Calculated properties

B$_2$AsP (Pmc2$_1$) was studied in DFT-LDA (remark: doubtful: it includes the strain energy of another functional's geometry), where its ΔE$_{mix}$ vs. P63mc BP and P63mc BAs equals 9.201 meV per atom.
Within HSE06 hybrid DFT, B4As3P (Cm) (remark: doubtful: it includes the strain energy of another functional's geometry) is found to have a ΔE$_{mix}$ vs. P63mc BP and P63mc BAs of 13.29 meV per atom.